triclinic C20H31N8O11V3Zn2(010) surface (space group P1, No. 1), top layer half a layer of H, then N, from the bulk band edges by hybrid DFT (HSE06) → IP 6.70 eV
triclinic Ba3Ge2B6O16(001) surface (space group P-1, No. 2), top layer O, then Ge, O, O and O, from the bulk band edges by DFT (r2SCAN) → IP 10.11 eV
half-Heusler TiRhSb(110) surface (space group F-43m, No. 216), top layer TiRhSb, then TiRhSb, from the bulk band edges by DFT (r2SCAN) → IP 4.46 eV
MnTi4(PO4)6 (space group R-3), (0001) surface, ending in Ti over 3 O, from the bulk band edges by hybrid DFT (HSE06) → IP 9.08 eV
Mg4MnTe4Se (space group I-4), (110) surface, ending in half a plane of Te over Mn, from the bulk band edges by hybrid DFT (HSE06) → IP 6.31 eV
rhombohedral Y6MoO12(11-20) surface (space group R-3, No. 148), top layer Y, then O, from the bulk band edges by hybrid DFT (HSE06) → IP 4.92 eV
monoclinic Al4TiO8(20-1) surface (space group C2/m, No. 12), top layer O, then Al, from the bulk band edges by hybrid DFT (HSE06) → IP 10.06 eV
triclinic BaSb2F12(001) surface (space group P-1, No. 2), top layer F, then F and F, from the bulk band edges by hybrid DFT (HSE06) → IP 12.48 eV
monoclinic CuBSeS(20-1) surface (space group Cc, No. 9), top layer Se, then B, from the bulk band edges by hybrid DFT (HSE06) → IP 5.52 eV
rhombohedral CaIn2HfO6(10-14) surface (space group R3, No. 146), top layer O, then 2 O, from the bulk band edges by DFT (r2SCAN) → IP 7.15 eV
triclinic AlVO4(010) surface (space group P-1, No. 2), top layer O, then AlVO (out of Al2VO2), O and O, from the bulk band edges by DFT (r2SCAN) → IP 7.89 eV
Zn2(BO3)(OH) (space group P21), (10-1) surface, ending in OH over Zn, from the bulk band edges by hybrid DFT (HSE06) → IP 6.50 eV
monoclinic Ba2Nb6O15(TeO3)2(20-1) surface (space group C2/m, No. 12), top layer half a layer of O, then O, from the bulk band edges by hybrid DFT (HSE06) → IP 8.47 eV
triclinic CuRuF6(10-1) surface (space group P-1, No. 2), top layer half a layer of F, then 2 F and CuRu, from the bulk band edges by DFT (r2SCAN) → IP 7.16 eV
rhombohedral Al2S3(0001) surface (space group R-3c, No. 167), top layer Al, then 3 S, from the bulk band edges by DFT (r2SCAN) → IP 7.39 eV
SrSc2Se4 (space group Pnma), (100) surface, ending in Sr over Se, from the bulk band edges by r2SCAN+rVV10 → IP 4.55 eV
cubic Cs2KMoF6(100) surface (space group Fm-3m, No. 225), top layer half a layer of Cs, then F, from the bulk band edges by r2SCAN+U → IP 3.90 eV
anti-ReO3 Cu3N(110) surface, top layer 2 Cu, then CuN, from the bulk band edges by DFT (r2SCAN) → IP 4.51 eV
monoclinic BiCo2BP2O10(010) surface (space group P21/m, No. 11), top layer half a layer of O, then half a layer of O, P, Co, O, O, BiBO2, O, O, Co, P and 2 O, from the bulk band edges by r2SCAN+U → IP 9.10 eV
monoclinic Y2Si2O7(010) surface (space group P21/m, No. 11), top layer half a layer of Y, then 2 O, from the bulk band edges by hybrid DFT (HSE06) → IP 5.55 eV
orthorhombic GdGaO3(100) surface (space group Pnma, No. 62), top layer 2 O, then Gd, from the bulk band edges by DFT (r2SCAN) → IP 6.95 eV
YNb3S6 (space group P63/mcm), (10-11) surface, ending in Nb over S, S, Nb, S and Y, from the bulk band edges by hybrid DFT (HSE06) → IP 4.00 eV
cubic ThRu4P12(110) surface (space group Im-3, No. 204), top layer half a layer of P, then Ru2P2, from the bulk band edges by hybrid DFT (HSE06) → IP 4.56 eV
Ruddlesden–Popper NaPrTiO4(001) surface, top layer Na, then O, from the bulk band edges by DFT (r2SCAN) (remark: 4f levels left out) → IP 5.05 eV
rhombohedral Cs3Zr7BCl20(01-12) surface (space group R-3c, No. 167), top layer Cl, then Cl, from the bulk band edges by r2SCAN+rVV10 → IP 4.51 eV
X2-Lu2SiO5 (space group C2/c), (10-1) surface, ending in O over O and Lu, from the bulk band edges by DFT (r2SCAN) → IP 7.44 eV
keatite (SiO2) (space group P43212, No. 96), (100) facet, top layer O, then Si and O, from the bulk band edges by DFT (r2SCAN) → IP 8.74 eV; vs measured: SiO2 (amorphous): ionisation energy = 9.4 eV
β-ZnP2(100) surface (space group P21/c, No. 14), top layer Zn, then P, from the bulk band edges by DFT (r2SCAN) → IP 4.52 eV
tetragonal NiSb2O4(210) surface (space group P42/mbc, No. 135), top layer 2 O (out of Ni2Sb2O4), then Sb (out of SbO2), Sb (out of SbO2), O, O (out of SbO2), Ni2SbO2 (out of Ni2Sb2O4) and SbO2, from the bulk band edges by r2SCAN+U → IP 6.61 eV
triclinic KNa2P3O9(010) surface (space group P-1, No. 2), top layer half a layer of O, then K, half a layer of O and P, from the bulk band edges by hybrid DFT (HSE06) → IP 8.36 eV
monoclinic Bi2AsS2(20-3) surface (space group C2/m, No. 12), top layer S, then S and As, from the bulk band edges by r2SCAN+rVV10 → IP 5.21 eV
monoclinic KErW2O8(021) surface (space group C2/c, No. 15), top layer O (out of 3 O), then O, K, 2 O (out of 3 O) and W2O, from the bulk band edges by hybrid DFT (HSE06) (remark: 4f levels left out) → IP 8.41 eV